When the (11-20) surface of MgHg4S5 in P3m1 (ending in MgHg4S5 over MgHg4S5, from the bulk band edges) is calculated with r2SCAN+rVV10, the E_vac − E_CBM is 5.23 eV.